First-principles data

Task: estimate the r²SCAN result for Ni₄HCl (P2/m) (remark: doubtful: it includes the strain energy of another functional's geometry).
Answer: E_f 0.18 eV/atom

Task: estimate the GGA-PBEsol result for SnHf₂GeO₈ (P2).
Answer: E_f -2.63 eV/atom

Task: estimate the PBE+D3 result for GaB3SbP3 (R3m) (remark: doubtful: it includes the strain energy of another functional's geometry).
Answer: E_f -0.01 eV/atom

Task: estimate the r²SCAN result for HfSn₂SiO₈ (R3m).
Answer: E_f -2.29 eV/atom

Task: estimate the LAK result for AuBa₂SbSe₄ (Pmmm) (remark: doubtful: it includes the strain energy of another functional's geometry).
Answer: E_f -1.04 eV/atom

Task: estimate the BLYP result for NiCoGe₂ (Pmn2₁).
Answer: E_f -0.08 eV/atom

Q: What does PBEsol+D3(BJ) give for InGaS2 (R3m)?
A: The E_f is -0.65 eV/atom.

Q: What does MACE-MPA-0 (machine-learned potential) give for Cd2PI (R-3m)?
A: The E_f is -0.22 eV/atom.